YScZr2N4 [P4/mmm], spin-orbit: if heavy by r2SCAN meta-GGA => electrical resistivity of a square nanowire 8 nm wide at 300 K (r2SCAN, with any SOC correction) 29.1 micro-ohm cm
Sc2ON [P4/nmm], spin-orbit: if heavy by r2SCAN meta-GGA => electrical resistivity of a square nanowire 8 nm wide at 300 K (r2SCAN, with any SOC correction) 24.8 micro-ohm cm
Zr4BeB7 [P-6m2], spin-orbit: if heavy by r2SCAN meta-GGA => electrical resistivity of a square nanowire 8 nm wide at 300 K (r2SCAN, with any SOC correction) 25.0 micro-ohm cm
Ni3Ga2Ge [P6/mmm], spin-orbit: if heavy by r2SCAN meta-GGA => electrical resistivity of a square nanowire 8 nm wide at 300 K (r2SCAN, with any SOC correction) 10.8 micro-ohm cm
Zr7N8 [Fm-3m], spin-orbit: if heavy by r2SCAN meta-GGA => electrical resistivity of a square nanowire 8 nm wide at 300 K (r2SCAN, with any SOC correction) 27.3 micro-ohm cm
LiNi2P2 [I4/mmm], spin-orbit: if heavy by r2SCAN meta-GGA => electrical resistivity of a square nanowire 8 nm wide at 300 K (r2SCAN, with any SOC correction) 34.1 micro-ohm cm
Ca2MgN [R-3m] by r2SCAN meta-GGA => electrical resistivity of a square nanowire 8 nm wide at 300 K (r2SCAN, with any SOC correction) 23.7 micro-ohm cm, r2SCAN Drude scattering time τ of electrons at 300 K, including any SOC correction 11.5 fs, r2SCAN Ziman electron-phonon resistivity at 77 K, SOC-corrected where applicable 3.67 micro-ohm cm, bare plasma frequency from the r2SCAN functional, after any correction for spin-orbit effects 4.67 eV, r2SCAN phonon-limited temperature coefficient of resistivity α at 300 K with any correction for spin-orbit coupling 0.353 % per K, ρ_max/ρ_min over directions (r2SCAN, SOC-corrected where applicable) 59.42
Sc7B10S2 [P-6m2] by r2SCAN meta-GGA => electrical resistivity of a square nanowire 8 nm wide at 300 K (r2SCAN, with any SOC correction) 21.2 micro-ohm cm, r2SCAN Drude scattering time τ of electrons at 300 K, including any SOC correction 16.2 fs, r2SCAN Ziman electron-phonon resistivity at 77 K, SOC-corrected where applicable 0.56 micro-ohm cm, bare plasma frequency from the r2SCAN functional, after any correction for spin-orbit effects 4.15 eV, temperature coefficient of the phonon-limited resistivity at 300 K 0.526 % per K, ρ_max/ρ_min over directions (r2SCAN, SOC-corrected where applicable) 4.83
Ca2ScO3 [Immm] by r2SCAN meta-GGA => electrical resistivity of a square nanowire 8 nm wide at 300 K (r2SCAN, with any SOC correction) 38.5 micro-ohm cm, r2SCAN Drude scattering time τ of electrons at 300 K, including any SOC correction 11.5 fs, r2SCAN Ziman electron-phonon resistivity at 77 K, SOC-corrected where applicable 1.28 micro-ohm cm, bare plasma frequency from the r2SCAN functional, after any correction for spin-orbit effects 4.23 eV, r2SCAN phonon-limited temperature coefficient of resistivity α at 300 K with any correction for spin-orbit coupling 0.442 % per K, ratio of the largest to the smallest principal resistivity 1.17
In2PS [I41/amd], spin-orbit: if heavy by r2SCAN meta-GGA => electrical resistivity of a square nanowire 8 nm wide at 300 K (r2SCAN, with any SOC correction) 25.2 micro-ohm cm
Zr2N [P42/mnm], spin-orbit: if heavy by r2SCAN meta-GGA => electrical resistivity of a square nanowire 8 nm wide at 300 K (r2SCAN, with any SOC correction) 22.3 micro-ohm cm
Sc4N3 [C2/m], spin-orbit: if heavy by r2SCAN meta-GGA => electrical resistivity of a square nanowire 8 nm wide at 300 K (r2SCAN, with any SOC correction) 27.7 micro-ohm cm